Computed values

When C₈H₁₈Cd₂Cl₄N₂O₆ (space group #14) is calculated with r2SCAN+rVV10, the average Bader charge of N is -1.09 e, the average Bader charge of H is 0.27 e, the average Bader charge of Cd is 1.28 e, the average Bader charge of C is 0.63 e, the average Bader charge of O is -1.27 e and the average Bader charge of Cl is -0.67 e.
When Hf₂ON₂ (space group #1) is calculated with DFT (r2SCAN), the average Bader charge of Hf is 2.51 e, the average Bader charge of O is -1.43 e and the average Bader charge of N is -1.80 e.
When TlNpSe₂Cl (space group #11) is calculated with r2SCAN+rVV10, the average atomic basin volume of thallium from Bader analysis is 31.0 Å^3, the average atomic basin volume of neptunium from Bader analysis is 20.1 Å^3, the average atomic basin volume of selenium from Bader analysis is 33.7 Å^3 and the average atomic basin volume of chlorine from Bader analysis is 33.7 Å^3.
We ran DFT (r2SCAN) on SrBiO₃ (space group #148) and found that its absorption cross section per particle volume (C_abs/V) for a small sphere immersed in water, 400 to 700 nm is 4.2 μm²/μm³ and its absorption cross section per particle volume (C_abs/V) for a small sphere immersed in water, 700 to 1350 nm is 6.0 μm²/μm³.
When Ru2MoGa (space group Fm-3m) is calculated with DFT (r2SCAN), the volume is 14.2 Å^3/atom.
When Ni₇Ge₄ (space group #187) is calculated with DFT (r2SCAN), the 3d-projected local density of states at the Fermi level per eV per nickel atom is 0.72, the 4s-projected local density of states at the Fermi level per eV per germanium atom is 0.045 and the 4p-projected local density of states at the Fermi level per eV per germanium atom is 0.36.
When Ca₃Al₂Si₂ (space group #71) is calculated with DFT (r2SCAN), the absorption cross section per particle volume (C_abs/V) for a small sphere immersed in water, 400 to 700 nm is 12 μm²/μm³ and the absorption cross section per particle volume (C_abs/V) for a small sphere immersed in water, 700 to 1350 nm is 5.0 μm²/μm³.
We ran r2SCAN+rVV10 on PbInI₂Cl (space group #63) and found that its electron band mass is 0.46 m_e.
When orthorhombic MoRuP is calculated with DFT (r2SCAN), the average spin moment ms per Mo site including the moments it induces is 0.70 μB.
When Zr3Rh4Zn (space group R-3m) is calculated with DFT (r2SCAN) (remark: elastically unstable), the ρ is 9.34 g/cm^3.
When the 193Ir Mössbauer spectrum of CrNi8Ir2 (space group C2/m) is calculated with DFT (r2SCAN), the δIS (Ir, rel. to Ir metal) is 0.86 mm/s.
When K₂CuTe₂ (space group #12) is calculated with r2SCAN+rVV10, the real part of the dielectric function at 633 nm is 1.6 and the Im(ε) at 633 nm is 0.25.